[HSE06 hybrid DFT] tetragonal strontium titanium oxide, Ti-site Hg, charge -1, spin 1/2, about C1 symmetry, nucleus: Sr with 11 O at 2.54 to 2.91 Å, 3.41 Å from the atom with the most spin, mean of 2 alike (remark: this charge is never the stable one; some of the distortion may be the host's own; the isotropic part lacks core polarization): isotropic ⁸⁷Sr hyperfine coupling constant = 1.05 MHz, dipolar hyperfine coupling constant T of ⁸⁷Sr (A∥ = a_iso + 2T) = 0.01 MHz